At the DFT (PBEsol) level, Li2RaPbSe4 in #121 shows a ΔE_f of -1.0 eV atom⁻¹.

According to DFT (PBEsol), NiCo4Ga3 in #123 has a ΔE_f of -0.2 eV atom⁻¹.

According to DFT (PBEsol), PbZn3SeTe3 in #38 has a ΔE_f of -0.3 eV atom⁻¹.

According to SevenNet-l3i5 (machine-learned potential), TaNbBiO7F in #38 has a ΔE_f of -2.1 eV atom⁻¹.